Crystal; Space group; Case; Theory; Result
monoclinic strontium metaniobate (SrNb2O6); No. 12; -; MACE-MPA-0 (machine-learned potential); lowest zone-center optical phonon frequency (negative if imaginary) 96.32 cm^-1
tetragonal HfTiZrPd; No. 99; -; PBEsol; "lowest zone-center optical phonon frequency (negative if imaginary) 104.4 cm^-1; phonon-limited in-plane resistivity ρ_ab at 300 K 33.70 μΩ·cm; phonon contribution to the c-axis resistivity at 300 K 47.44 μΩ·cm; electron-phonon coupling constant λ 0.510; mean free path l_e of conduction electrons at 300 K 3.420 nm"
monoclinic MoW3O12; No. 6; biaxial ε_∥ = +0.8%, (001) plane; r2SCAN; lowest zone-center optical phonon frequency (negative if imaginary) -149.5 cm^-1
YScSe2; R3m; -; HSE06; lowest zone-center optical phonon frequency (negative if imaginary) 145.1 cm^-1
monoclinic Ba3LaO4; No. 12; biaxial ε_∥ = -1.5%, (001) plane; r2SCAN; lowest zone-center optical phonon frequency (negative if imaginary) 78.71 cm^-1
monoclinic K2HgPbO4; No. 10; -; HSE06; lowest zone-center optical phonon frequency (negative if imaginary) 47.66 cm^-1
Ca2CuSi; Fm-3m; -; PBEsol; lowest zone-center optical phonon frequency (negative if imaginary) 72.41 cm^-1
cubic InAuSn; No. 216; -; HSE06; lowest zone-center optical phonon frequency (negative if imaginary) 110.6 cm^-1
tetragonal Hg4S2SeTe; No. 115; -; r2SCAN; lowest zone-center optical phonon frequency (negative if imaginary) 10.37 cm^-1
rhombohedral Cs4BeAs2; No. 166; -; PBEsol; lowest zone-center optical phonon frequency (negative if imaginary) 30.80 cm^-1
tetragonal MnFe2ZnN; No. 123; biaxial ε_∥ = +1%, (110) plane; PBEsol; lowest zone-center optical phonon frequency (negative if imaginary) 159.3 cm^-1
trigonal ZrTi2S2Se4; No. 156; -; r²SCAN+D3(BJ); lowest zone-center optical phonon frequency (negative if imaginary) 24.96 cm^-1
Mn6ZnGaSn4; P6/mmm; -; MACE-MPA-0 (machine-learned potential); lowest zone-center optical phonon frequency (negative if imaginary) 69.79 cm^-1
Ca2Rh3As; R-3m; -; SevenNet-l3i5 (machine-learned potential); lowest zone-center optical phonon frequency (negative if imaginary) 12.70 cm^-1
tetragonal YNiHgSi2; No. 119; -; LDA; lowest zone-center optical phonon frequency (negative if imaginary) 78.59 cm^-1
hexagonal CsCaCO3F; No. 187; at the lattice parameters of CsSrCO3F; PBEsol; "lowest zone-center optical phonon frequency (negative if imaginary) -141.4 cm^-1; average ε_∞ 2.597; long-wavelength index of refraction (isotropic average) 1.612; double refraction (n_e − n_o) -0.119"